Calculated properties

At the EV93 level, C4O2Se4 (P2_1/c) (+0.75% biaxial strain parallel to (010)) shows a hole effective mass m_h* harmonically averaged over directions of 4.250 m_e.
According to r²SCAN, Na5InF8 (C2/m) (remark: doubtful) has a hole effective mass m_h* harmonically averaged over directions of 7.631 m_e.
At the r²SCAN level, MgHg2Zn2S5 (C222_1) shows a hole effective mass m_h* harmonically averaged over directions of 0.417 m_e.
At the rev-vdW-DF2 level, Bi2OSe2 (P4/nmm) (at p = 2 GPa) shows a hole effective mass m_h* harmonically averaged over directions of 0.212 m_e.
At the LMBJ level, AuCd2InS4 (I-42m) shows a hole effective mass m_h* harmonically averaged over directions of 0.643 m_e.
According to GGA-PBEsol, ordered Sr0.75Ca0.25S (P4/mmm) has a hole effective mass m_h* harmonically averaged over directions of 0.503 m_e, a shear modulus (VRH average) of 35.68 GPa, an E_Hill of 88.00 GPa, an elastic constant C11 of 99.67 GPa and an elastic constant C12 of 45.43 GPa.
At the r²SCAN level, Zn2Pb2GeO8 (C2/m) (constrained to the Zn2Sn2GeO8 lattice) (remark: doubtful) shows a hole effective mass m_h* harmonically averaged over directions of 3.893 m_e.
At the TASK level, Pb2Ge2SSe3 (Cmmm) (remark: doubtful: the gap is so narrow that the bands may be inverted) shows a hole effective mass m_h* harmonically averaged over directions of 0.112 m_e.
At the GGA-PBEsol level, BeCd3S4 (I-42m) shows a hole effective mass m_h* harmonically averaged over directions of 0.368 m_e.
According to r²SCAN, Zn3AsCl3 (Pm) has a hole effective mass m_h* harmonically averaged over directions of 0.340 m_e, a shear modulus (VRH average) of 12.79 GPa, an E_Hill of 33.31 GPa, a Poisson's ratio (Voigt–Reuss–Hill average) of 0.302 and an isotropic aggregate V_P of 3.575 km/s.
At the GGA-PBEsol level, MgLi2SiS4 (I-42m) shows a hole effective mass m_h* harmonically averaged over directions of 1.423 m_e, a shear modulus (VRH average) of 18.57 GPa, an E_Hill of 49.09 GPa, an elastic constant C11 of 68.14 GPa and an elastic constant C12 of 45.26 GPa.
At the GAM level, Cs2SiH6 (Fm-3m) (+1% uniaxial strain along [001]) (remark: doubtful) shows a hole effective mass m_h* harmonically averaged over directions of 1.956 m_e.
At the r²SCAN level, Sc6O6SeS2 (P-31m) shows a hole effective mass m_h* harmonically averaged over directions of 0.644 m_e, a shear modulus (VRH average) of 78.12 GPa, an E_Hill of 198.6 GPa, an elastic constant C11 of 238.0 GPa and an elastic constant C12 of 100.2 GPa.
According to GGA-PBEsol, YTaN2O (P3_221) has a hole effective mass m_h* harmonically averaged over directions of 0.672 m_e and a total-energy difference E − E_P21/c of 73.78 meV/atom.
According to rev-vdW-DF2, HfZrPdS6 (P1) (+1% biaxial strain parallel to (010)) has a hole effective mass m_h* harmonically averaged over directions of 0.628 m_e, an E_strained − E_unstrained of 1.637 meV/atom and a mean in-plane stress σ_∥ (positive = tensile) of 1.132 GPa.
At the r2SCAN+D3(BJ) level, C18H12Br4 (P-1) (remark: doubtful) shows a hole effective mass m_h* harmonically averaged over directions of 0.554 m_e.
At the HSE06+D3(BJ) level, C4H6N4O3Se2 (P-1) (remark: doubtful) shows a hole effective mass m_h* harmonically averaged over directions of 5.024 m_e.
According to HSE06+D3, CO2 phase III (at p = 6 GPa) (remark: doubtful: two programs disagree under rVV10) has a hole effective mass m_h* harmonically averaged over directions of 2.019 m_e.
According to LDA, C26H8F4N4S2 (P2_1/c) (at p = 1.5 GPa) (remark: doubtful: the gap is so narrow that the bands may be inverted) has a hole effective mass m_h* harmonically averaged over directions of 3.573 m_e.
According to GGA-PBEsol, Zn5In2S8 (I-4m2) has a hole effective mass m_h* harmonically averaged over directions of 0.463 m_e, a shear modulus (VRH average) of 27.57 GPa, an E_Hill of 71.50 GPa, an elastic constant C11 of 103.4 GPa and an elastic constant C12 of 24.69 GPa.
According to GGA-PBEsol, Na2Ga2SeTe3 (Fmm2) has a hole effective mass m_h* harmonically averaged over directions of 0.471 m_e.
At the TM level, Mg2Al2Se5 (P-3m1) (+3% shear strain between [1-100] and [0001]) shows a hole effective mass m_h* harmonically averaged over directions of 0.801 m_e.
At the GGA-PBEsol level, SrPtH4 (Immm) (+2.25% shear, axes [001] and [100]) shows a hole effective mass m_h* harmonically averaged over directions of 0.422 m_e, an E_strained − E_unstrained of 0.275 meV/atom and a shear stress component of 0.332 GPa.
At the mBJ level, Ta2O5 (Pbam) (+1% strain applied along the [100] axis) (remark: doubtful) shows a hole effective mass m_h* harmonically averaged over directions of 5.491 m_e.
According to rev-vdW-DF2, HgCN2 (P2_1/c) has a hole effective mass m_h* harmonically averaged over directions of 1.079 m_e.
At the r2SCAN+D3(BJ) level, monoclinic benzene (C6H6) (-3% biaxial strain parallel to (001)) (remark: doubtful) shows a hole effective mass m_h* harmonically averaged over directions of 2.159 m_e.
At the r²SCAN level, ScCsSe2 (R-3m) shows a hole effective mass m_h* harmonically averaged over directions of 0.431 m_e, a shear modulus (VRH average) of 25.91 GPa, an E_Hill of 64.50 GPa, an elastic constant C11 of 76.05 GPa and an elastic constant C12 of 22.27 GPa.
According to r2SCAN+D3(BJ), NO2 (P-1) (at 6 GPa) (remark: doubtful) has a hole effective mass m_h* harmonically averaged over directions of 1.045 m_e.
According to r2SCAN+D3(BJ), Sc2S2Se (R3m) has a hole effective mass m_h* harmonically averaged over directions of 0.869 m_e, a shear modulus (VRH average) of 24.73 GPa, an E_Hill of 61.72 GPa, an elastic constant C11 of 121.4 GPa and an elastic constant C12 of 30.70 GPa.
At the GGA-PBEsol level, PbSi4O9 (P-6c2) shows a hole effective mass m_h* harmonically averaged over directions of 2.993 m_e, a shear modulus (VRH average) of 53.26 GPa, an E_Hill of 142.2 GPa, an elastic constant C11 of 220.7 GPa and an elastic constant C12 of 79.58 GPa.
At the GGA-PBEsol level, NaGaCl3Br (Cc) shows a hole effective mass m_h* harmonically averaged over directions of 1.763 m_e and a ΔE relative to the P1 configuration of -2.061 meV/atom.
According to rMGGAC, ordered Ga0.5Al0.5Se (P-6m2) (-3% biaxial strain parallel to (0001)) has a hole effective mass m_h* harmonically averaged over directions of 0.589 m_e and a median photon energy of the optical transitions of 6.072 eV.